Simulation summary

With DFT-HSE06, we obtain for a nanosheet of W₃S₄Se₂ (+4.5% biaxial strain in its plane) (remark: doubtful) a CBM depth below vacuum of 4.07 eV.
With HSE06@PBE, we obtain for a sheet of InGaS2 (on the lattice of InGaSe2) (remark: doubtful) a CBM depth below vacuum of 4.56 eV.
With PBEsol+D3(BJ), we obtain for a sheet of In4TeSeS2 (remark: doubtful) a CBM depth below vacuum of 4.34 eV.
Calculations on a sheet of As2SeS2 (+1% biaxial strain in its plane) with DFT-PBE yield a CBM depth below vacuum of 3.74 eV.